{"compound": "YLuTi2N2O4", "space_group": "C2", "method": "DFT-HSE06", "remark": "doubtful: it includes the strain energy of another functional's geometry", "excess enthalpy over a mechanical mixture of I212121 YTiNO2 and I212121 LuTiNO2 [meV per atom]": -0.460}